Simulation summary

compound & space group & case & theory & result \\
\hline
Ni$_4$ScGe & Cccm & - & r2SCAN & volume 13 Å³ per atom \\
KB$_5$C & P3$_1$ & - & DD-r2SCANH & excess of the least direct gap over the band gap by DD-r2SCANH 0.00 eV \\
Zn$_5$SbO$_7$F & Cm & Mn substitutional on Zn (Mn$_\text{Zn}$) & r2SCAN, against HSE06's band edges & defect's donor level, below the conduction-band bottom 2.05 eV; defect's deepest level, from the nearer band edge 0.97 eV \\
TlBO$_3$ & Pnma & - & r2SCAN+rVV10 & shear modulus 40 GPa; Young's modulus 109 GPa \\
WP$_8$O$_{12}$ & R$\bar{3}$m & - & r2SCAN & formation energy -1.7 eV per atom \\
KLa4Zn2GeAsO5 & P21/m & - & r2SCAN & mean surface energy of the equilibrium shape 0.61 J/m²; share of the equilibrium shape on its main form of face 32 %; flatness of the equilibrium shape 1.49; elongation of the equilibrium shape 1.03; sphericity of the equilibrium shape 0.86; formation energy of a 5 nm particle -2.326 eV per atom \\
Fe$_{14}$Ca$_4$O$_{25}$ & C2 & - & r2SCAN+U & volume 12 Å³ per atom \\
Li3CaYSiN4 & C2/m & - & r2SCAN & magnetic moment 0.0 μB per atom \\
Bi$_2$MnHo$_6$ & P$\bar{6}$2m & face: (0 0 1) & a learned potential, on slabs that it relaxed and DFT didn't & mean surface energy of the equilibrium shape, from slabs that a learned potential relaxed and DFT didn't 1.08 J/m²; share of the equilibrium shape on its main form of face, from slabs that a learned potential relaxed and DFT didn't 40 %; flatness of the equilibrium shape, from slabs that a learned potential relaxed and DFT didn't 1; elongation of the equilibrium shape, from slabs that a learned potential relaxed and DFT didn't 1.15; sphericity of the equilibrium shape, from slabs that a learned potential relaxed and DFT didn't 0.96; share of the equilibrium shape on {001}, from slabs that a learned potential relaxed and DFT didn't 6 % \\
V$_2$NaO$_5$ & P$\bar{1}$ & - & r2SCAN & bulk modulus 52 GPa \\
Ti$_6$Cs$_2$O$_6$N$_3$ & P$\bar{3}$ & - & r2SCAN & calculated band gap 0.0 eV \\
TiHf$_3$O$_2$N$_4$ & Ibca & - & r2SCAN & density 9.22 g/cm³; energy above competing phases 83 meV/atom; cohesive energy 7.24 eV/atom \\